Calculated properties

crystal, case, functional, remark, solution energy (taking up monoclinic HfO2 and giving off monoclinic ZrO2) [eV per Hf], doping-induced change in vacuum-level offset (absolute value) [eV]
a free-standing (100) film of 6 cation layers cut from polar orthorhombic (Pca21) ZrO2, "polar axis c, 1×2 cell, bare, doped with 1 Hf for Zr per 51 Å² cell, dopants in the middle layers", LDA on r2SCAN+rVV10 geometries, not checked against measurements; the doped film is only metastable, 0.028, 0.02